Simulation summary

Task: estimate the PBEsol result for rhombohedral Mg<sub>5</sub>Se<sub>2</sub>Te<sub>3</sub> (R3m, no. 160).
Answer: harmonic mean of the directional hole effective masses 0.505 m_e, polycrystalline shear modulus in the Voigt-Reuss-Hill approximation 12.59 GPa, E<sub>Hill</sub> 34.15 GPa, elastic stiffness c11 60.07 GPa and elastic stiffness c12 30.62 GPa